Calculated properties

Q: What does PBEsol+DMFT give for tetragonal InFe2Ti3 in P4/mmm?
A: The calculated band gap is 0.00 eV.

Task: estimate the PBEsol result for a Br-on-At substitution (2-fold site) in a sheet of LaAt3 (substituted fraction x = 1/24).
Answer: ionization potential (IP) 5.39 eV

Q: What does LDA give for the (101) surface of MoPt in P4/mmm (11.3 Å film) (remark: doubtful: it includes the strain energy of another functional's geometry)?
A: The surface energy γ is 2.65 J/m².

Task: estimate the LDA result for triclinic Bi2HgSn2 in P-1.
Answer: mean atomic volume 27.6 Å³ per atom

Q: What does HSE06 give for cubic Co2NbMg(110) surface in Fm-3m (film 10.6 angstroms in thickness) (remark: doubtful)?
A: The work function Φ is 4.28 eV.

Q: What does r²SCAN give for rock salt lead polonide(110) surface (film 9.3 angstroms in thickness)?
A: The surface energy γ is 0.23 J/m².

Q: What does PBEsol+U give for a neutral Sr-on-Nb antisite in Sr2FeNbO6 in P21/c (40-atom cell) (remark: not the ground state; doubtful)?
A: The maximum atom-resolved spin moment is 4.067 μ_B.

Q: What does r²SCAN give for the neutral In vacancy (next to 2 N and 2 P) in monoclinic Al2In2N3P in Pm (-2.4% biaxial strain in the (001) plane of the ordered structure, 32-atom supercell)?
A: The calculated widest DOS gap near the Fermi level EF is 0.545 eV and the calculated energy gap between occupied and unoccupied states is 0.394 eV.